Within DFT (r2SCAN), CoNiGeSi (Pmm2, no. 25) is found to have a longest distance from Co to its first shell of neighbours of 2.964 Å.
Fe₂CoPd (Pmmm, no. 47) (-0.5% equibiaxial strain in (010)) was studied in DFT (PBEsol), where its longest distance from Co to its first shell of neighbours equals 2.920 Å and its strain normal to the (010) plane equals 0.826 %.
Within DFT (PBEsol), MnCoNi₂ (Pmmm, no. 47) (uniaxially strained by +0.5% along [001]) is found to have a longest distance from Co to its first shell of neighbours of 2.483 Å and a mean transverse strain of -0.117 %.
Within DFT (PBEsol), Ru₃Ir₂Co (C2/m, no. 12) (+0.5% equibiaxial strain in (100)) is found to have a longest distance from Co to its first shell of neighbours of 2.673 Å and a strain normal to the (100) plane of -0.271 %.
Within DFT (r2SCAN), Fe6Co5Ni (Cmmm) (+1% biaxial strain in the (001) plane) is found to have a longest distance from Co to its first shell of neighbours of 2.474 Å and a strain normal to the (001) plane of -1.066 %.
CoCrGe₂ (P2₁, no. 4) (uniaxially strained by -2% along [001]) was studied in DFT (PBE), where its longest distance from Co to its first shell of neighbours equals 2.978 Å and its mean transverse strain equals 0.636 %.
Co3NiSi8 (Cmmm) (-2% uniaxial strain along [010]) was studied in DFT (PBEsol), where its longest distance from Co to its first shell of neighbours equals 2.304 Å and its mean transverse strain equals 0.759 %.
Within DFT (PBEsol), RuRhCo₂Al₄ (Pmm2, no. 25) (uniaxially strained by +1.5% along [001]) is found to have a longest distance from Co to its first shell of neighbours of 2.933 Å and a mean transverse strain of -0.336 %.
CoNiB (Ima2) (+0.8% biaxial strain in the (001) plane) was studied in DFT (PBEsol), where its longest distance from Co to its first shell of neighbours equals 2.690 Å and its strain normal to the (001) plane equals -0.734 %.
IrCo₃ (Cmc2₁, no. 36) was studied in DFT (PBE), where its longest distance from Co to its first shell of neighbours equals 2.602 Å.
Within DFT (PBE), CoB (Pnma, no. 62) is found to have a longest distance from Co to its first shell of neighbours of 2.149 Å.
FeCoNi₂B₂ (Fmm2, no. 42) (uniaxially strained by -1.2% along [010]) was studied in DFT (PBEsol), where its longest distance from Co to its first shell of neighbours equals 2.666 Å and its mean transverse strain equals 0.381 %.
Within DFT (PBEsol), VCoSi (Pnma, no. 62) (-3% equibiaxial strain in (001)) is found to have a longest distance from Co to its first shell of neighbours of 2.258 Å and a strain normal to the (001) plane of 2.479 %.
CoNiGe₂ (Pmc2₁, no. 26) (uniaxially strained by -0.5% along [010]) was studied in DFT (LDA), where its longest distance from Co to its first shell of neighbours equals 2.802 Å and its mean transverse strain equals 0.164 %.
Within DFT (PBE), NbMoRuCo (Pmmm, no. 47) is found to have a longest distance from Co to its first shell of neighbours of 2.786 Å.
Co₄Pd (Cmcm, no. 63) (uniaxially strained by +1.5% along [100]) was studied in DFT (PBE), where its longest distance from Co to its first shell of neighbours equals 3.048 Å and its mean transverse strain equals -0.496 %.
Li₂CoCl₄ (Cmmm, no. 65) (uniaxially strained by +1.5% along [010]) was studied in DFT (PBEsol), where its longest distance from Co to its first shell of neighbours equals 2.424 Å and its mean transverse strain equals -1.504 %.
Within DFT (PBE), WCo₇ (Pmm2, no. 25) (+0.5% equibiaxial strain in (100)) is found to have a longest distance from Co to its first shell of neighbours of 2.657 Å and a strain normal to the (100) plane of -0.406 %.
Within DFT (PBEsol), CoNiSi₂ (Pmn2₁, no. 31) (+1% equibiaxial strain in (001)) is found to have a longest distance from Co to its first shell of neighbours of 2.708 Å and a strain normal to the (001) plane of -0.890 %.
Rh2Co3Cu3Al8 (Pmm2) was studied in DFT (PBEsol), where its longest distance from Co to its first shell of neighbours equals 2.483 Å.
Fe4Co2PtNi (Amm2) (-1.2% uniaxial strain along [100]) was studied in DFT (PBEsol), where its longest distance from Co to its first shell of neighbours equals 2.878 Å and its mean transverse strain equals 0.415 %.
Within DFT (PBE), VCo₂NiSi₂ (Pmc2₁, no. 26) (+0.8% equibiaxial strain in (001)) is found to have a longest distance from Co to its first shell of neighbours of 2.287 Å and a strain normal to the (001) plane of -0.899 %.
SnPtCo₂O₄ (C2/m, no. 12) (+1.6% equibiaxial strain in (001)) was studied in DFT (PBEsol), where its longest distance from Co to its first shell of neighbours equals 1.930 Å and its strain normal to the (001) plane equals -1.437 %.
Co2P (Pnma) (+1.2% biaxial strain in the (100) plane) was studied in DFT (PBEsol), where its longest distance from Co to its first shell of neighbours equals 2.910 Å and its strain normal to the (100) plane equals -1.639 %.
Within DFT (PBEsol), Na₂CoAlO₄ (C2/m, no. 12) (uniaxially strained by -0.8% along [001]) is found to have a longest distance from Co to its first shell of neighbours of 1.949 Å and a mean transverse strain of 0.168 %.
Within DFT (PBE), Fe₂CoPt (Pmm2, no. 25) (+1.6% equibiaxial strain in (001)) is found to have a longest distance from Co to its first shell of neighbours of 2.916 Å.
Within DFT (PBE), IrCo₅ (Amm2, no. 38) (-1% equibiaxial strain in (100)) is found to have a longest distance from Co to its first shell of neighbours of 2.599 Å and a strain normal to the (100) plane of 0.638 %.
Within DFT (PBEsol), Co2GeSi (P21) (+1% uniaxial strain along [100]) is found to have a longest distance from Co to its first shell of neighbours of 2.808 Å and a mean transverse strain of -0.300 %.
Within DFT (PBEsol), Co₂AgCu₂ (C2/m, no. 12) (uniaxially strained by -2% along [001]) is found to have a longest distance from Co to its first shell of neighbours of 2.794 Å and a mean transverse strain of 0.867 %.
Fe₅Co₂Pd₂Ni (Amm2, no. 38) (uniaxially strained by -2% along [100]) was studied in DFT (PBEsol), where its longest distance from Co to its first shell of neighbours equals 2.874 Å and its mean transverse strain equals 0.706 %.
Within DFT (PBE), TiVCo₂Si₂ (Pmc2₁, no. 26) is found to have a longest distance from Co to its first shell of neighbours of 2.815 Å.
Ti₂Ta₂NbCo₅ (P4/mmm, no. 123) (+1.5% equibiaxial strain in (110)) was studied in DFT (PBEsol) (remark: doubtful), where its longest distance from Co to its first shell of neighbours equals 3.085 Å.